{"formula": "TiPtSi", "sg": "Pnma", "case": "+2.4% biaxial strain in the (100) plane", "xc": "MACE-MPA-0 (machine-learned potential)", "energy difference ΔE with respect to the unstrained lattice [meV per atom]": 17.14, "average of the two in-plane principal stresses (tension taken as positive) [GPa]": 7.353}
{"formula": "SiO2", "sg": "P6222", "case": "+1.5% uniaxial strain along [1-100]", "xc": "r2SCAN meta-GGA", "energy difference ΔE with respect to the unstrained lattice [meV per atom]": 1.251, "uniaxial stress σ (positive in tension) [GPa]": 2.063}
{"formula": "InGaSe2", "case": "2D form, uniaxially strained by +3.2% along a shortest lattice vector", "xc": "DFT (PBEsol)", "energy difference ΔE with respect to the unstrained lattice [meV per atom]": 5.536, "σ2D (uniaxial, tensile positive) [N/m]": 1.708}
{"formula": "Sr2HfRuO6", "sg": "I4/m", "case": "+1% biaxial strain in the (001) plane", "xc": "MACE-MPA-0 (machine-learned potential)", "energy difference ΔE with respect to the unstrained lattice [meV per atom]": 2.100, "average of the two in-plane principal stresses (tension taken as positive) [GPa]": 2.525}
{"formula": "rhombohedral CdZnSn2O6", "sg": "R3", "case": "+1.2% shear deformation between [0001] and [11-20]", "xc": "DFT (PBE)", "energy difference ΔE with respect to the unstrained lattice [meV per atom]": 0.087, "τ [GPa]": 0.241}
{"formula": "orthorhombic Pt2InP", "sg": "Pmn2_1", "case": "uniaxially strained by -1% along [001]", "xc": "PET-OMAD-S (machine-learned potential)", "energy difference ΔE with respect to the unstrained lattice [meV per atom]": 0.616, "uniaxial stress σ (positive in tension) [GPa]": -1.173}
{"formula": "tetragonal Co2NiSi6", "sg": "I4/mmm", "case": "ε_biax = +1.6% in the (110) plane", "xc": "PET-OMAD-S (machine-learned potential)", "energy difference ΔE with respect to the unstrained lattice [meV per atom]": 5.063, "average of the two in-plane principal stresses (tension taken as positive) [GPa]": 3.963}
{"formula": "hexagonal FeTe", "sg": "P63/mmc", "case": "+1% uniaxial strain along [0001]", "xc": "MACE-MPA-0 (machine-learned potential)", "energy difference ΔE with respect to the unstrained lattice [meV per atom]": 0.590, "uniaxial stress σ (positive in tension) [GPa]": 1.011}
{"formula": "tetragonal Pb2GaSbO6", "sg": "P4/mmm", "case": "(100)-plane biaxial strain: +2%, cell clamped out of plane", "xc": "DFT (PBEsol)", "energy difference ΔE with respect to the unstrained lattice [meV per atom]": 11.04, "average of the two in-plane principal stresses (tension taken as positive) [GPa]": 6.669}
{"formula": "monoclinic Sr2AlTaO6", "sg": "C2/m", "case": "uniaxially strained by +3% along [010]", "xc": "PET-OMat-S (machine-learned potential)", "energy difference ΔE with respect to the unstrained lattice [meV per atom]": 8.473, "uniaxial stress σ (positive in tension) [GPa]": 7.402}
{"formula": "trigonal CsK2ScV2O8", "sg": "P-3m1", "case": "uniaxially strained by -3% along [11-20]", "xc": "DFT (PBE)", "energy difference ΔE with respect to the unstrained lattice [meV per atom]": 5.345, "uniaxial stress σ (positive in tension) [GPa]": -3.288}
{"formula": "ScBa2NbO6", "sg": "P4/mmm", "case": "+4.5% biaxial strain in the (001) plane, other dimensions held", "xc": "DFT (PBEsol)", "energy difference ΔE with respect to the unstrained lattice [meV per atom]": 59.31, "average of the two in-plane principal stresses (tension taken as positive) [GPa]": 13.80}
{"formula": "In3GaP4", "sg": "Cm", "case": "+1.5% biaxial strain in the (001) plane, other dimensions held", "xc": "PET-OMat-S (machine-learned potential)", "energy difference ΔE with respect to the unstrained lattice [meV per atom]": 4.931, "average of the two in-plane principal stresses (tension taken as positive) [GPa]": 2.023}
{"formula": "WMoTe4", "case": "2D form, biaxially strained in plane by +0.5%", "xc": "DFT (PBEsol)", "energy difference ΔE with respect to the unstrained lattice [meV per atom]": 0.445, "average in-plane stress σ2D (+ tensile, − compressive) [N/m]": 0.555}
{"formula": "orthorhombic Ag2CuSn", "sg": "Pmn2_1", "case": "+6.75% shear deformation between [001] and [100]", "xc": "PET-OMAD-S (machine-learned potential)", "energy difference ΔE with respect to the unstrained lattice [meV per atom]": 7.840, "τ [GPa]": 2.216}
{"formula": "HfV5CN5", "sg": "P3m1", "case": "-1.2% biaxial strain in the (0001) plane", "xc": "MACE-MPA-0 (machine-learned potential)", "energy difference ΔE with respect to the unstrained lattice [meV per atom]": 3.233, "average of the two in-plane principal stresses (tension taken as positive) [GPa]": -4.593}
{"formula": "tetragonal Al2AsSb", "sg": "P-4m2", "case": "ε_biax = -1% in the (001) plane", "xc": "MACE-MPA-0 (machine-learned potential)", "energy difference ΔE with respect to the unstrained lattice [meV per atom]": 1.263, "average of the two in-plane principal stresses (tension taken as positive) [GPa]": -0.772}
{"formula": "stannite Cu2CdSnSe4", "sg": "I-42m", "case": "-1.6% biaxial strain in the (001) plane", "xc": "r2SCAN meta-GGA", "energy difference ΔE with respect to the unstrained lattice [meV per atom]": 2.529, "average of the two in-plane principal stresses (tension taken as positive) [GPa]": -1.052}
{"formula": "orthorhombic GeSiO4", "sg": "Cmmm", "case": "uniaxially strained by +1% along [100]", "xc": "DFT (PBE)", "energy difference ΔE with respect to the unstrained lattice [meV per atom]": 1.030, "uniaxial stress σ (positive in tension) [GPa]": 4.195}
{"formula": "orthorhombic Zr3MoN4", "sg": "Cmmm", "case": "uniaxially strained by +1.5% along [010]", "xc": "PET-OMAD-S (machine-learned potential)", "energy difference ΔE with respect to the unstrained lattice [meV per atom]": 3.971, "uniaxial stress σ (positive in tension) [GPa]": 7.194}
{"formula": "Ta2O5", "sg": "Pmmn", "case": "+1.2% biaxial strain in the (001) plane", "xc": "SevenNet-0 (machine-learned potential)", "energy difference ΔE with respect to the unstrained lattice [meV per atom]": 6.535, "average of the two in-plane principal stresses (tension taken as positive) [GPa]": 6.007}
{"formula": "trigonal Se", "sg": "P3221", "case": "+0.8% biaxial strain in the (10-10) plane", "xc": "r2SCAN+D4", "energy difference ΔE with respect to the unstrained lattice [meV per atom]": 0.476, "average of the two in-plane principal stresses (tension taken as positive) [GPa]": 0.363}
{"formula": "LaLuAl2O6", "sg": "R32", "case": "-1.2% biaxial strain in the (0001) plane", "xc": "DFT (PBEsol)", "remark": "doubtful", "energy difference ΔE with respect to the unstrained lattice [meV per atom]": 4.856}
{"formula": "trigonal GaAlN2", "sg": "P3m1", "case": "uniaxially strained by +3% along [0001]", "xc": "revPBE+D3(BJ)", "energy difference ΔE with respect to the unstrained lattice [meV per atom]": 10.38, "uniaxial stress σ (positive in tension) [GPa]": 10.43}